| formula | space group | system | theory | remark | result |
|---|---|---|---|---|---|
| (10-10)-oriented Hf6Sn2Zn surface | No. 189 | 13.2 Å thick film | r2SCAN+SOC | doubtful: it includes the strain energy of another functional's geometry | γ_surf 1.94 J m-2 |
| (11-20)-oriented BiC2Y4Zn surface | No. 187 | 5.4 Å thick film | r²SCAN | - | γ_surf 1.21 J m-2 |
| Bi2MgO6 | No. 136 | Pb substituting for Bi (PbBi), 6.25% Pb-doped | GGA-PBEsol | doubtful: the moment doesn't fit the electron count, so bands are partly filled on this k-mesh | theoretical HOMO-LUMO gap 0.000 eV |
| (010)-oriented ordered TlCl0.6Br0.4 surface | No. 12 | 6.6 Å thick film | LDA | - | theoretical E_g (direct) 2.718 eV |